* monoclinic HfO2 in P21/c, Ti on Hf's site, net spin 1 μB at charge -1 and 2 μB at charge -2: HISS (remark: the host also self-traps holes; such values missed their lab check) vertical optical emission energy, defect to valence band, charge -2 before capture 4.83 eV